Simulation summary

According to LDA, rhombohedral NaYF₄ (R3̄m) (at a pressure of 2.5 GPa) has a V/N of 12.4 Å3/atom.
At the PBEsol level, an ultrathin sheet of GaTe (biaxially strained in plane by -1.2%) shows a nearest-neighbor distance averaged over all atoms of 2.536 Å, a separation of the outermost nuclei along the surface normal of 5.014 Å, a shortest bond length from Ga to its first coordination sphere of 2.423 Å and a longest Ga–X distance (X = first-shell neighbor) of 2.649 Å.
According to rVV10, trigonal ordered PtS₁.₅Se₀.₅ (P3m1) has a lowest q = 0 optical phonon frequency ν_opt (minus sign if imaginary) of 34.83 cm-1.
At the PBEsol level, WSi2 (Immm) (on the lattice of TiSi2) shows a nearest-neighbor distance averaged over all atoms of 2.623 Å and a W-site bond length averaged over the 12 nearest neighbours of 2.705 Å.